First-principles data

| formula | space group | method | result |
|---|---|---|---|
| cubic Sr2TaNbO6 | Fm-3m, #225 | DFT (r2SCAN) | maximum oxygen nuclear quadrupole resonance (NQR) frequency 0.031 MHz |
| cubic Fr2AcAgCl6 | Fm-3m, #225 | r2SCAN+rVV10 | maximum chlorine nuclear quadrupole resonance (NQR) frequency 3.35 MHz |
| cubic NaRa2NpO6 | Fm-3m, #225 | DFT (r2SCAN) | maximum oxygen nuclear quadrupole resonance (NQR) frequency 0.422 MHz |
| cubic Ba2MgPoO6 | Fm-3m, #225 | DFT (r2SCAN) | maximum oxygen nuclear quadrupole resonance (NQR) frequency 2.20 MHz |